Calculated properties

formula & symmetry & case & functional & γ_surf [J m⁻²] \\
\hline
(113) Bi3ZnPd12 surface & #123 & - & r²SCAN & 1.15 \\
BiSc7In8Se16 & C2/m & (11-1) surface & r²SCAN & 0.32 \\